Compound & Space group & Case & observed & Method & Result \\
\hline
Lu$_{3}$Ca$_{2}$N$_{4}$ & P$\bar{3}$m1 & - & - & r²SCAN & energy of formation -1.64 eV per atom \\
CoYC & P4$_{2}$/mmc & - & - & r²SCAN & energy of formation -0.37 eV per atom \\
AlGaTb & P$\bar{6}$m2 & - & - & r²SCAN & phonon-limited resistivity at 300 K along the best direction 24.60 μΩ cm; ratio of the highest to the lowest resistivity by direction 1.09; phonon-limited resistivity at 77 K by Ziman's formula in r2SCAN 4.87 μΩ cm; rise of the phonon-limited resistivity with temperature at 300 K in r2SCAN 0.353 % per K; Drude lifetime of the electrons at 300 K in r2SCAN 8.4 fs; plasma energy in r2SCAN 4.80 eV \\
gadolinium aluminate perovskite & Pnma & - & formation enthalpy -1785 kJ/mol (perovskite, 298 K) & r²SCAN & energy of formation -3.58 eV per atom \\
Ni$_{2}$HfCaSb$_{2}$ & P$\bar{4}$m2 & - & - & HSE & computed least direct gap 1.07 eV \\
CdAg$_{2}$SiTe$_{4}$ & I$\bar{4}$ & temperature: 600, bands: hse06, carriers: holes, doping: 19 & - & AMSET without the carriers' screening of phonons (r2SCAN's bands fitted to HSE06's, with spin-orbit coupling) & Seebeck coefficient with 10¹⁹ holes per cm³ at 600 K by AMSET 395 μV/K; peak power factor with holes at 600 K by AMSET 15.7 μW/(cm K²); peak power factor with holes at 600 K by AMSET along the best axis 15.9 μW/(cm K²); ratio of the best axis's peak power factor with holes at 600 K by AMSET to the worst axis's at that doping 1.0; peak figure of merit with holes at 600 K for an assumed lattice 0.64 \\
chalcopyrite silver gallium telluride & - & temperature: 600, bands: hse06, carriers: holes, doping: 19 & - & phonons at Γ and the response to a field (r2SCAN+rVV10) & static permittivity, as AMSET was given it 12.0; polar phonon's effective energy 23 meV \\
PdNa$_{2}$H$_{4}$ & P4/mmm & - & - & r2SCAN+rVV10 & shear modulus 17 GPa; Young's modulus 42 GPa \\
NiMoTaB$_{2}$ & Imm2 & - & - & r²SCAN & volume 10.6 Å³ per atom \\
ScInMoO6 & Pbcn & - & - & r2SCANh & computed least direct gap 3.33 eV; density 5.55 g/cm³; energy above competing phases 70 meV/atom \\
Ba$_{2}$GeO$_{6}$Te & P2$_{1}$2$_{1}$2$_{1}$ & - & - & HSE & net moment 0.00 μB per atom \\
ScSbO$_{4}$ & Cmmm & - & - & Slack's formula on r2SCAN's elastic constants & lattice thermal conductivity at 300 K by Slack's formula 23.2 W/(m K) \\
(101) BiBa$_{2}$F$_{2}$ surface & I4/mmm & - & - & r2SCAN+rVV10 & work function 3.24 eV \\
AuPtTh & P$\bar{6}$m2 & - & - & r2SCAN+rVV10 & net moment 0.00 μB per atom \\
Al$_{2}$Ni$_{2}$Ge$_{2}$O$_{9}$ & P$\bar{3}$c1 & - & - & r2SCAN+U & energy of formation -2.19 eV per atom \\
GaInSe$_{2}$Cl$_{2}$ & P2$_{1}$ & - & - & r2SCAN with the gap of HSE06, with independent particles & film's extinction coefficient k at 193 nm 1.00; film's refractive index n at 193 nm 2.21 \\
Re$_{2}$WZrN$_{6}$ & Cmcm & temperature: 300 & - & Boltzmann equation in the hybrid HSE06 & mean width of the phonons, as a share of their frequency, at 300 K by the Boltzmann equation in HSE06 0.33 %; share of the lattice thermal conductivity that is tunnelling between modes at 300 K by the Boltzmann equation in HSE06 0.47 % \\
(11$\bar{1}$) PtOsZr$_{2}$Sb$_{2}$ surface & P2$_{1}$/m & - & - & r²SCAN & surface energy 1.17 J/m² \\
Bi4Sb2Te3 & P-3m1 & - & - & r2SCAN+D4 & volume 33.7 Å³ per atom \\
InSc$_{3}$Te$_{6}$ & R3 & temperature: 900, bands: hse06, carriers: holes, doping: 19 & - & strained cells' levels (r2SCAN, without spin-orbit coupling) & holes' deformation potential 2.5 eV \\
NaK$_{2}$SbSeS$_{3}$ & P2$_{1}$ & - & - & r2SCAN+rVV10 & largest coupling of a longitudinal thickness vibration 6.2 %; largest longitudinal piezoelectric strain coefficient 25.7 pC/N; largest longitudinal piezoelectric stress coefficient 0.39 C/m²; largest transverse coefficient e31,f of a clamped film 0.48 C/m²; largest longitudinal piezoelectric voltage coefficient 294.2 mV m/N; largest harvesting figure e31,f²/ε 2.9 GPa \\
(001) ZnNi$_{2}$Mn$_{3}$ surface & C2/m & - & - & r²SCAN & surface energy 2.06 J/m² \\
hexagonal KGaAl2SnP4 & P63mc & - & - & r2SCAN+rVV10 & bulk modulus 62 GPa \\
SnTiCdS$_{4}$Cl$_{2}$ & P3m1 & - & - & HSE & computed band gap 1.43 eV \\
Mg2HfB6 & P6/mmm & - & - & r2SCAN+rVV10 & net moment 0.00 μB per atom \\
antimony telluroiodide & Pnma & - & - & HSE06 with spin-orbit coupling & excess of the least direct gap over the band gap by HSE06 with spin-orbit coupling 0.07 eV; narrowing of HSE06's band gap by spin-orbit coupling 0.21 eV \\
CsCuPSe3 & P21/c & - & - & r²SCAN & computed band gap 2.04 eV \\
γ-yttrium pyrosilicate & - & - & - & DD-r2SCANH with spin-orbit coupling & excess of the least direct gap over the band gap by DD-r2SCANH 0.07 eV \\
Mo$_{19}$S$_{32}$ & R3m & - & - & HSE & computed band gap 0.14 eV \\
Cd$_{2}$Te$_{3}$I$_{2}$Br$_{2}$ & P2$_{1}$/m & - & - & r2SCAN+D4 & net moment 0.00 μB per atom \\
IrMgLaSr$_{2}$ & P4/mmm & - & - & r²SCAN & energy of formation -0.30 eV per atom \\
SmNiBN & P4/nmm & - & - & r²SCAN & bulk modulus 184 GPa \\